an O vacancy holding one H in amorphous In-Ta oxide (In:Ta = 5:1) was studied in HSE06 (remark: a learned potential made the glass; not checked against measurements; the RPA puts such levels lower in energy; single trapped electrons weren't searched, and may be lower in hybrids; at some sites another trap is over 1 eV lower), where its σ of ε(+1/-1) over sites equals 0.15 eV and its site-to-site standard deviation of the +1/-1 thermodynamic transition level, allowing any energy-lowering hop in each charge state equals 0.27 eV.
Within rev-vdW-DF2, adsorbed Ru(CO)4 on Ru(0001) with preadsorbed H at 9.8 atoms/nm² (1.02 nm² cell) (remark: a ligand is bound by another atom than usual; it may split as it lands) is found to have a Ru–O bond length in the adsorbate of 2.31 Å.
Within r²SCAN+rVV10, the etch step (*P)2(*PH)GaBr → the surface without it + GaBr(g) (GaBr leaving; once the site has reacted with 1 HBr) on bare GaP(110) (1.25 nm² cell) (remark: not checked against measurements) is found to have a ΔE_rxn (to separated products) of 3.33 eV and a ΔE_des of the gaseous product of 1.32 eV.
Within RPBE, O diffusion along the Σ7 (111) twist grain boundary in fcc Cu (remark: the same calculation in r2SCAN missed its lab check) is found to have an energy of substitutional O relative to the lowest-energy O configuration there of 0.42 eV and an interstitial O energy relative to the most stable O site there of 0.00 eV.
Within r2SCAN, an O atom (bonded to 2 In and 2 Zn at 1.98 to 2.23 Å) in amorphous In-Zn oxide (In:Zn = 2:1) (defect-free, quenched sample 6) (remark: such values missed their lab check; a learned potential made the glass) is found to have a ¹⁷O quadrupolar coupling constant C_Q of 1.38 MHz and an EFG tensor asymmetry of 0.69.
Within PW6B95-D3(BJ)//ωB97X-D3(BJ), the pre-reaction complex of the gas-phase ligand exchange ScBr3 + In(CH3)3 → Sc(CH3)Br2 + In(CH3)2Br (singlet) (remark: not checked against measurements) is found to have an enthalpy change from the free reactants at 298 K of -88.2 kJ/mol.
Within DD-r²SCAN, C at the O position (CO) in HfZrO4 (space group #7) (on the O site with 2 Hf + 2 Zr neighbours at a mean 2.19 Å, net spin 1 μB at charge +3 and 0 μB at charge +2) (remark: it has rearranged away from the named sites) is found to have a transition level ε(3+/2+) measured from the VBM of 3.37 eV and a transition level ε(3+/2+) measured down from the CBM of 2.96 eV.
an O vacancy with 2 N in place of 2 O beside it near the interface of Al2O3 on GaN(0001) (0.8 Å into the amorphous Al2O3 from interface 1, the Ga face, (0001), of GaN against Al2O3) was studied in HSE06 (remark: one site in one model; shallow levels aren't counted; involves a charge at which two N have bonded as N2 or its anion; the defect moves or rebonds away from this site; includes a wider rearrangement of the stack), where its equilibrium trap charge state with the Fermi level at Ev of GaN equals 4 e and its stable charge state at the CBM of GaN equals 0.00 e.
Within PBEsol, Ti-alloyed polar Pca2₁ Hf0.25Zr0.75O2 with Ti on 3.12% of cation sites (stress-free, one quasi-random Zr24Hf7TiO64 cell, single domain, axis 1 the long one and 3 along the polarization as counted from fluorite) (remark: not checked against measurements) is found to have a stiffness coefficient C11 of 352 GPa, a stiffness coefficient C22 of 375 GPa, a stiffness coefficient C33 of 365 GPa, a stiffness coefficient C23 of 122 GPa, a stiffness coefficient C13 of 103 GPa and a stiffness coefficient C12 of 136 GPa.
the surface reaction Si3H8* → SiH3SiHSiH3* + H* on silicon-terminated TaSi2(10-12) precovered with 3.9 N(CH3)2/nm² (1.53 nm² cell) was studied in RPBE//rev-vdW-DF2 (remark: the saddle has no imaginary mode on a rigid slab; the layer rearranges into a higher form than its reference, and a lower one may exist; the saddle is mainly another motion than the bond's breaking), where its saddle-point energy with respect to the gaseous reactant equals 2.26 eV.
A Ga atom (bonded to 5 O; 2.60 Å from the defect) at interstitial H (charge -1; as H on metal; nearest metals In at 1.8 Å, In at 2.3 Å, Ga at 2.4 Å, Ga at 2.6 Å and Ga at 2.9 Å) in In-Ga-O in the amorphous phase (In:Ga at. ratio 3:1) was studied in LAK on r²SCAN geometries (remark: such values missed their lab check; a learned potential made the glass; it may ionize in a larger cell; usually not the lowest form at this charge; the sign means little, as η is near 1), where its quadrupole interaction constant C_Q of the ⁷¹Ga nucleus equals -21.5 MHz.
Within RPBE//r²SCAN+rVV10, the reaction Mn(THF)2* + 2 Cl* → Mn vacancy + MnCl2(THF)2(g) at a top Mn atom (originally bonded to 5 Cl) on MnCl2(10-14) (1.58 nm² cell) (remark: not checked against measurements; a state may be metastable) is found to have an energy required for desorption of the etch product of -0.05 eV.
the reaction Ni(cyclo[CCHCHCHCH])(CH2CHCH2)* → Ni(CH2CHCH2)* + cyclo[CCHCHCHCH]* on Al-terminated Ni2Al3(10-11) was studied in harmonic transition-state theory on r²SCAN+rVV10//rev-vdW-DF2 (remark: the same calculation in rev-vdW-DF2 missed its lab check on barriers), where its 300 °C reverse rate constant per site at unit coverages, log10(k/s⁻¹) equals 6.3.
Within HSE06 on r²SCAN geometries, a single W impurity atom in glassy SiOₓ with x = 1.5 (charge 0, mean over cells' lowest sites) (remark: not checked against measurements; the glass is a bond-switching model) is found to have a formation energy with μ_W set to the energy of an isolated W atom of -3.25 eV.
the Mn-doped Σ5 (001) twist grain boundary of fcc Ir (substituting for Ir, 1.35 solute atoms per nm²) was studied in r²SCAN + Landauer transport (remark: this method missed its lab check on pure metals' clean boundaries; what a magnetic solute adds depends strongly on the functional; may not be converged), where its ΔγGB (specific resistance change from the clean GB) equals 0.070 fΩ m², its resistance–area product (RA) equals 0.673 fΩ m², its average probability of electron reflection equals 57.7 % and its Landauer conductance per unit cross-sectional area equals 0.8571 ×10¹⁵ S/m².
A surface Zn atom (bonded to 4 O; 1.4 Å below the adsorbate-free surface's top heavy atom; one of 3 alike) beside intact adsorbed SiMe2(NMe2)2 on hydroxylated (0001) surface of wurtzite ZnO with 5.6 bridging OH groups per nm² (coverage 0.92 per nm²) was studied in PBEsol ΔSCF on r²SCAN+rVV10 geometries (remark: its lab check passed, but had no case like this; the slab has an unscreened polarization field; the slab's own field lowers the top's lines by roughly 0.2 eV against the substrate's; its calibration, in a metal, may not carry over; a bond of the surface opens), where its Zn 2p3/2 BE (vs. E_vac of the adsorbate-free surface, one-point calibration to experiment) equals 1024.26 eV.
Si3H8 adsorbed on Ni/Si-terminated NiSi(111) precovered with 1.9 acac per nm² (1.54 nm² cell, acac: acetylacetonate) was studied in rev-vdW-DF2 (remark: this method missed its lab check on clean surfaces; an adsorbed state may be short-lived), where its energy of adsorption (negative = exothermic) equals -0.52 eV.
Within r²SCAN molecular dynamics, the recoil ejection of HfF5 from the surface of rearranged form of fluorinated monoclinic HfO2(-111), with F, then modified (O replaced by 2 F: 1.5 per nm²) (kick along the outward normal to the group HfF5 as a whole with ligands that it shared with its neighbours, which has 2 Hf-O, 1 Hf-F and 5 F-Hf bonds to the surface and whose Hf lies 3.77 Å below the highest atom, 1.31 nm² cell at 0 K, one trajectory after a recoil of 13.84 eV, the departing fragment being the kicked atoms with any ligands that hung on them, less any that have broken away) (remark: may be off, as the trajectory didn't conserve energy well) is found to have a retarding force on the leaving fragment at 16.65 fs of 5.89 eV/Å, a retarding force on the leaving fragment at 36.7 fs of 6.16 eV/Å, a retarding force on the leaving fragment at 59.79 fs of 5.55 eV/Å, a retarding force on the leaving fragment at 86.22 fs of 1.01 eV/Å, a retarding force on the leaving fragment at 116.65 fs of 1.16 eV/Å and a retarding force on the leaving fragment at 142.63 fs of 1.83 eV/Å.
Li at the Zn position paired with Zn on the Ga site (LiZn–ZnGa) in InGaZnO4 (space group #10) (Ga and Zn ordered in rows, charge -1, spin 1/2, about C1 symmetry, nucleus: O with 2 Ga at 1.85 to 1.90 Å and 1 Zn at 1.99 Å, 2.83 Å from the atom with the most spin) was studied in r²SCAN on HSE06 geometries (remark: in a test radical the isotropic part was over 25% off the all-electron value), where its ¹⁷O isotropic hyperfine coupling constant equals -5.59 MHz and its anisotropic part b of the ¹⁷O hyperfine interaction (A∥ = a_iso + 2b) equals -6.70 MHz.
Within r2SCAN, an In atom (bonded to 6 O and 1 H; to 6 O without the defect; 2.08 Å from the defect) at interstitial H (charge -1; as H on metal; nearest metals In at 1.9 Å, In at 2.1 Å, Zn at 2.7 Å, Zn at 2.9 Å and In at 3.1 Å) in a-InGaZnO (In:Ga:Zn = 5:1:6) (remark: such values missed their lab check, which had only other elements; a learned potential made the glass; usually not the lowest form at this charge) is found to have a QCC C_Q for In-115 of 265 MHz and an EFG tensor asymmetry of 0.54.
Within DD-PBE0, the Cl dopant at the O site of amorphous Ga-Zn-O with cation ratio Ga:Zn = 1:2 (remark: a learned potential made the glass; not checked against measurements; a lower hop is often missed; one hop doesn't show how mobile it is) is found to have a σ_site of the lowest single-jump barrier for Cl migration, charge +1 of 0.55 eV.
An In atom (with a share of the trapped electrons; neighbours O at 2.05, 2.23, 2.25 and 2.27 Å; nearest metal Ga at 2.84 Å; 1.78 Å from the defect) at an O vacancy with one H 2.0 Å away (charge -1; as H on metal; the missing O was bonded to 3 In and 1 Ga; the metals nearest to the vacant site are Ga at 1.8 Å, In at 1.8 Å, In at 2.2 Å, In at 2.4 Å and Ga at 3.8 Å) in a-InGaZnO (In:Ga:Zn = 3:2:1) was studied in HSE06 ΔSCF on r²SCAN geometries (remark: not checked against measurements; a learned potential made the glass; it may ionize in a larger cell; metals trap two of the electrons, and in HSE06 such forms are almost never as stable as charge +1; without the cell's charged background, about 0.2 eV higher per unit of positive charge), where its EB(In 3d) − ⟨EB(In 3d, defect-free film)⟩ equals -0.85 eV.
an O vacancy near the interface of HfO2/SiO2 on Si(001) (0.1 Å into the amorphous HfO2 from interface 3, the second interface of SiO2 with HfO2, at a site bonded to 2 Hf + 1 Si, Fermi level at the VBM of Si, against O2 molecules) was studied in HISS (remark: one site in one model; not checked against measurements), where its formation energy (q = +1) equals 6.75 eV and its formation energy (q = 0) equals 5.92 eV.
the reaction cyclo[CH(SiCl)CHCHCHCH]* → cyclo[CH(Si)CHCHCHCH]* + Cl* on Si-terminated Mo5Si3(110) was studied in rev-vdW-DF2 (remark: this method missed its lab check), where its activation barrier relative to the adsorbed reactant equals 0.83 eV.
Interstitial Cl (Cl_{i}) in Ge4SeS3 (space group #2) (an ordered alloy) was studied in r²SCAN+rVV10 with HSE06 band edges (remark: a lower state may be missing; a charge may not be stable), where its transition level ε(+/-) measured from the VBM equals 0.67 eV and its transition level ε(+/-) measured down from the CBM equals 0.95 eV.
Within r²SCAN+rVV10//rev-vdW-DF2, the reaction Cu(hfac)(cod)* → Cu(cod)* + hfac* on Al-terminated θ-CuAl2(001) precovered with 3.8 C2H5 per nm² (1.83 nm² cell, cod: 1,5-cyclooctadiene, hfac: hexafluoroacetylacetonate) (remark: the same calculation in rev-vdW-DF2 missed its lab check on clean surfaces' barriers; the layer rearranges into a higher form than its reference, and a lower one may exist; an adsorbed state may be short-lived; it may split as it lands) is found to have an activation barrier relative to the adsorbed reactant of 0.28 eV.
CO on the (0001) surface of low quartz, α-SiO2, with 9.7 F per nm² (coverage 0.70 per nm², intact) was studied in rev-vdW-DF2//r²SCAN+rVV10 (remark: not checked against measurements), where its adsorption energy, defined as E(adsorbate/surface) − E(surface) − E(free adsorbate) equals -0.11 eV.
The band of the bend of SiH bonded to three Ge (2 modes per cell) at the reacting site before the step H* + H* → H2(g) (at neighbouring atoms of two dimers in one row (Si-H and Si-H)) on otherwise clean Si0.25Ge0.75(001)-2×1 (2.5 nm² cell) was studied in r²SCAN+rVV10, where its harmonic wave number of the lowest-energy mode in the band equals 606 cm⁻¹ and its harmonic frequency ω of the band's highest-frequency mode equals 620 cm⁻¹.
Within r2SCAN, an excess W atom in non-crystalline HfAl2O5 (charge +4, Fermi level at mid-gap, mean over cells' lowest sites) (remark: not checked against measurements; a learned potential made the glass) is found to have a formation energy in the W-rich limit (bulk W reference) of 2.53 eV and a formation energy with μ_W set to the energy of an isolated W atom of -5.39 eV.
An O self-interstitial paired with an O self-interstitial (O_{i}–O_{i}) in cubic Y2O3 (charge -1, spin 1/2, about C1 symmetry, nucleus: Y with 7 O at 2.22 to 2.47 Å, 2.31 Å from the atom with the most spin) was studied in HSE06 (remark: this charge is never the stable one; the isotropic part lacks core polarization), where its smallest-magnitude principal value of the ⁸⁹Y hyperfine tensor equals -5.11 MHz, its yttrium-89 principal hyperfine coupling of intermediate magnitude equals -5.18 MHz and its yttrium-89 principal hyperfine coupling of greatest magnitude equals -12.4 MHz.
An O atom (bonded to 4 In at 2.12 to 2.22 Å) in amorphous In-Zn oxide (In:Zn = 1:1) (defect-free, quenched sample 6) was studied in r2SCAN (remark: such values missed their lab check; a learned potential made the glass), where its ¹⁷O quadrupolar coupling constant C_Q equals -1.88 MHz and its EFG tensor asymmetry equals 0.43.
MoO2Cl2 on mono-Br-terminated Si(100)-(2×1), both dimer atoms carrying one Br each (coverage 0.85 per nm², intact) was studied in r²SCAN+rVV10 (remark: at best metastable, as a reacted form is lower in r2SCAN+rVV10), where its deformation energy of the surface equals 0.00 eV, its adsorbate distortion energy equals 0.00 eV, its interaction energy of the strained adsorbate and surface in the distortion/interaction analysis equals -0.34 eV, its Ec^nl contribution to E_ads equals -0.23 eV, its ΔE_ZPE on adsorption equals 0.01 eV and its ω_max of the adsorbate (harmonic) equals 1032 cm⁻¹.